transition-state theory on r2SCAN+rVV10 predicts that tricarbonyl(trimethylenemethane)ruthenium adsorbed on a full inhibitor layer of phenylphosphonic acid (bound by PhPO3H2 → PC6H6O3* + ½ H2; 1.9 per nm²) on clean (0001) surface of ruthenium (10 Pa gas pressure, 1.57 nm² cell) (remark: not checked against measurements; with estimated vibrations) has a log10 of the fractional coverage of physisorbed or chemisorbed intact molecules in equilibrium with the gas at 250 °C, not counting reactions of -8.0. r2SCAN+rVV10 predicts that H2 adsorbed on a full inhibitor layer of aniline (bound by aniline → C6H6N* + H*; 1.4 per nm²) on amorphous SiO2 dried to 1.4 free OH per nm², with strained Si atoms exposed (lateral cell area: 1.45 nm²) (remark: one patch of a glass that a learned potential made; the slab has a lower form) has a d_min(H_molecule–O_surface) of 2.62 Å and a Bader charge of the adsorbate of 0.00 e. transition-state theory on r2SCAN+rVV10 predicts that the reaction HfCp(OMe)3 → C8H13HfO3* + H* (by C-H scission; HfCp(OMe)3 = (cyclopentadienyl)trimethoxohafnium) at a full inhibitor layer of butanethiol (bound by BuSH → C4H9S* + ½ H2; 6.1 per nm²) on clean (110) surface of tungsten (10 Pa gas pressure, 1.48 nm² cell) (remark: not checked against measurements; from a constrained structure, not a true saddle; the final products' energy is unknown; the inhibitors move aside, over an unknown barrier; with estimated vibrations) has a log10 of the net rate per site in s⁻¹ at 150 °C, ignoring competing reactions of -67.5, a log10 of the net rate per site in s⁻¹ at 250 °C, ignoring competing reactions of -56.0 and a log10 of the net rate per site in s⁻¹ at 350 °C, ignoring competing reactions of -48.2. transition-state theory on HSE06-D3(BJ)//r2SCAN+rVV10 predicts that the reaction O-H* + HfI4 → O-HfI3* + HI at a full inhibitor layer of (dimethylamino)trimethylsilane (bound by SiMe3(NMe2) + H* → SiC3H9* + C2H7N; 2.5 per nm²), less one molecule per cell, on amorphous HfO2 with 6.7 OH per nm² (1.19 nm² cell, gas at 10 Pa) (remark: not checked against measurements; a higher saddle may lie on the way; a lower path may exist; from a constrained structure, not a true saddle; one patch of a glass that a learned potential made; the rate leaves out the wait in a deeper state, so may be far too fast; the top may be a constrained point on the way into the layer; with estimated vibrations) has an activation energy of the reaction from the adsorbed state, from the local Arrhenius slope at 250 °C of 1.05 eV and a log10(k/s⁻¹) from the adsorbed state at 250 °C of 2.7. transition-state theory on rev-vdW-DF2//r2SCAN+rVV10 predicts that the reaction Mo(CO)6 → Mo(CO)5* + CO at a full inhibitor layer of octylphosphonic acid (bound by OctPO3H2 + NH2* → PC8H18O3* + NH3; 4.3 per nm²) on amorphous Si3N4 with 4.3 NH2 and 4.3 NH per nm² (1.16 nm² cell, gas at 10 Pa) (remark: not checked against measurements; from a constrained structure, not a true saddle; its edge-sharing tetrahedra may be unusually reactive; one patch of a glass that a learned potential made; other bonds change too; the slab has a lower form; with estimated vibrations) has a log10(k/s⁻¹) from the adsorbed state at 250 °C of -73.8. RPBE//r2SCAN+rVV10 predicts that the reaction Ru(EtCp)2 → Ru(EtCp)* + EtCp* (Ru(EtCp)2 = bis(ethylcyclopentadienyl)ruthenium) on bare TiC(100) slab (lateral cell area: 1.21 nm²) (remark: r2SCAN+rVV10 missed its lab check on barriers; a structure isn't fully relaxed; crowded by its periodic images) has a reaction barrier from the adsorbed state of 2.55 eV and an energy of the transition state with respect to the separated reactants of 3.06 eV. optB88-vdW//r2SCAN+rVV10 predicts that tetrakis(dimethylamido)hafnium adsorbed on F/TiN(111) (1 ML, adsorbed at the next-layer N sites) (lateral cell area: 0.93 nm²) (remark: not checked against measurements) has an adsorption energy of the intact molecule, negative when bound of -0.93 eV. rev-vdW-DF2//r2SCAN+rVV10 gives the reaction [C6H6N]* + Ta(NMe2)5 → NMe2* + [C6H6N]Ta(NMe2)4 (Ta(NMe2)5 = pentakis(dimethylamido)tantalum) at a full inhibitor layer of aniline (bound by aniline → C6H6N* + ½ H2; 5.4 per nm²), less one molecule per cell, on clean (111) surface of copper (lateral cell area: 1.48 nm²) (remark: not checked against measurements; a surface atom is drawn up, over an unknown barrier; an inhibitor lifts off the surface, over an unknown barrier; from a constrained structure, not a true saddle; the products lie above the transition state) an energy of the transition state with respect to the separated reactants of 1.28 eV. optB88-vdW//r2SCAN+rVV10 gives the reaction C4H9S* → C4H9* + S* at a full inhibitor layer of butanethiol (bound by BuSH → C4H9S* + ½ H2; 5.9 per nm²) on clean (110) surface of molybdenum (lateral cell area: 1.54 nm²) (remark: r2SCAN+rVV10 missed its lab check on layers' densities and losses; the products may lie far above their lowest places) an energy change of reaction, with the products still adsorbed of -0.14 eV. r2SCAN+rVV10 predicts that bis(2,4-dimethylpentadienyl)ruthenium adsorbed on amorphous Al2O3 with 7.2 OH/nm² (lateral cell area: 2.22 nm²) (remark: not checked against measurements; one patch of a glass that a learned potential made; the slab has a lower form) has an adsorption energy of the intact molecule, negative when bound of -1.16 eV. transition-state theory on r2SCAN+rVV10 predicts that the reaction C6H15O3Si* → C6H14O3Si + H* at a full inhibitor layer of trimethoxy(propyl)silane (bound by Si(nPr)(OMe)3 → SiC6H15O3* + ½ H2; 1.8 per nm²) on clean (111) surface of platinum (lateral cell area: 1.67 nm²) (remark: this method missed its lab check on layers' densities and losses) has an Arrhenius activation energy Ea,f of the forward step, T = 250 °C of 0.71 eV, a forward log10 A (A in s⁻¹, 250 °C) of 13.9, a log10(kf/s⁻¹) at 250 °C of 7.1, a log10(k_rev/s⁻¹) at 250 °C of 9.0, an Ea,des of the gaseous product at 250 °C (Arrhenius) of 1.62 eV and a log10 of the pre-exponential factor for product desorption in s⁻¹ at 250 °C of 20.5. r2SCAN+rVV10 predicts that the reaction O-H* + Mo(MeCp)(CO)2(NO) → O-Mo(CO)2(NO)* + MeCpH (Mo(MeCp)(CO)2(NO) = dicarbonyl(methylcyclopentadienyl)(nitrosyl)molybdenum) on amorphous WO3 with 4.1 OH/nm² (model of the native oxide on W) (lateral cell area: 1.46 nm²) (remark: this method missed its lab check on barriers; a lower path may exist; one patch of a glass that a learned potential made) has a reaction barrier from the adsorbed state of 0.92 eV and an energy of the transition state with respect to the separated reactants of 0.05 eV. transition-state theory on rev-vdW-DF2//r2SCAN+rVV10 predicts that MoO2Cl2 adsorbed on a full inhibitor layer of (dimethylamino)trimethylsilane (bound by SiMe3(NMe2) + H* → SiC3H9* + C2H7N; 3.3 per nm²) on Si0.5Ge0.5(100) surface with each dimer's Si bearing OH and its Ge bearing H, on alternate sides of the dimer row (10 Pa gas pressure, 1.22 nm² cell) (remark: not checked against measurements; one random arrangement of the alloy; with estimated vibrations) has a log10 of the fractional coverage of physisorbed or chemisorbed intact molecules in equilibrium with the gas at 400 °C, not counting reactions of -10.6. RPBE//r2SCAN+rVV10 predicts that trimethoxy(propyl)silane adsorbed on bare cubic TaN(100), distorted (1.54 nm² cell) (remark: not checked against measurements; a structure isn't fully relaxed; its electronic state is in doubt; the ideal slab's distortion is peculiar to this cell) has an adsorption energy of the intact molecule, negative when bound of -0.54 eV. transition-state theory on optB88-vdW//r2SCAN+rVV10 gives the reaction C4H10O3P* + H2O → BuPO3H2 + OH* at a full inhibitor layer of butylphosphonic acid (bound by BuPO3H2 → PC4H10O3* + H*; 3.8 per nm²) on bare C54-TiSi2(001) (1.57 nm² cell, gas at 10 Pa) (remark: r2SCAN+rVV10 missed its lab check on layers' densities and losses; the saddle may be that of another motion; the slab has a lower form) a log10(k_rev/s⁻¹) at 250 °C of 12.3 and a log10 γ (γ = reaction probability per collision) at 250 °C of -24.5. transition-state theory on r2SCAN+rVV10 predicts that the reaction MoCl5 → MoCl4* + Cl* on Co(0001), with a full layer of H in fcc hollows (0.84 nm² cell, gas at 10 Pa) (remark: this method missed its lab check on sticking probabilities; a product has no bond to the surface, and might desorb; a structure isn't fully relaxed; another reaction may be faster; the adsorbed molecule has a nearly broken bond; the product can fall back, so it assumes a further step that takes 1 s; the saddle may be that of another motion) has a log10 of the net rate per site in s⁻¹ at 150 °C, ignoring competing reactions of -9.5, a log10 of the net rate per site in s⁻¹ at 250 °C, ignoring competing reactions of -10.0, a log10 of the net rate per site in s⁻¹ at 350 °C, ignoring competing reactions of -10.2 and a log10 of the net rate per site in s⁻¹ at 450 °C, ignoring competing reactions of -10.4. rev-vdW-DF2//r2SCAN+rVV10 gives tetrakis(ethylmethylamido)hafnium adsorbed on bare (010) surface plane of NiSi (Pnma indexing, shortest cell edge along b) (lateral cell area: 2.26 nm²) (remark: not checked against measurements; the slab has a lower form) an adsorption energy of the intact molecule, negative when bound of -2.54 eV. optB88-vdW//r2SCAN+rVV10 predicts that the reaction O-H* + HfCp(OMe)3 → O-Hf(OMe)3* + CpH (HfCp(OMe)3 = (cyclopentadienyl)trimethoxohafnium) on disordered RuO2 layer on Ru(0001), with 3.8 OH per nm² (a model of ruthenium's native oxide) (lateral cell area: 1.57 nm²) (remark: r2SCAN+rVV10 missed its lab check on barriers; its electronic state is in doubt; one patch of a glass that a learned potential made) has an energy of the transition state with respect to the separated reactants of -1.00 eV. r2SCAN+rVV10 gives the reaction O-H* + Ru(cymene)(chd) → O-Ru(chd)(cymene·H)* (Ru(cymene)(chd) = (1,3-cyclohexadiene)(p-cymene)ruthenium) on wurtzite-type CoO(0001) surface with a bridging OH coverage of 5.7 nm⁻² (model of the native oxide of Co) (lateral cell area: 1.40 nm²) (remark: not checked against measurements) a ΔE_rxn (separated reactants → adsorbed products) of -0.40 eV. rev-vdW-DF2//r2SCAN+rVV10 predicts that the reaction Si-H* + Ru(tmm)(CO)3 → Si-Ru(CO)3(tmm·H)* (Ru(tmm)(CO)3 = tricarbonyl(trimethylenemethane)ruthenium) on Si(100)-(2×1):OH,H (one pair per dimer, OH confined to one side of the dimer row) (lateral cell area: 1.18 nm²) (remark: not checked against measurements) has a ΔE_rxn (separated reactants → adsorbed products) of -0.65 eV. transition-state theory on rev-vdW-DF2//r2SCAN+rVV10 gives the reaction O-H* + Hf(MeCp)2Me(OMe) → O-Hf(MeCp)2(OMe)* + CH4 (Hf(MeCp)2Me(OMe) = methoxo(methyl)bis(methylcyclopentadienyl)hafnium) on amorphous InGaZnO4 with 6.9 OH/nm² (10 Pa gas pressure, 1.16 nm² cell) (remark: this method missed its lab check on sticking probabilities; one patch of a glass that a learned potential made; the slab has a lower form) a log10 of the net rate per site in s⁻¹ at 150 °C, ignoring competing reactions of 3.5, a log10 of the net rate per site in s⁻¹ at 250 °C, ignoring competing reactions of 1.9, a log10 of the net rate per site in s⁻¹ at 350 °C, ignoring competing reactions of 0.7 and a log10 of the net rate per site in s⁻¹ at 450 °C, ignoring competing reactions of -0.2. optB88-vdW//r2SCAN+rVV10 predicts that tetrakis(tert-butoxo)hafnium adsorbed on 4H-SiC(0001) with 1 ML of OH (one atop each surface Si) (lateral cell area: 1.80 nm²) (remark: not checked against measurements; on the hexagonally stacked one of this polytype's two terraces) has an adsorption energy of the intact molecule, negative when bound of -1.11 eV.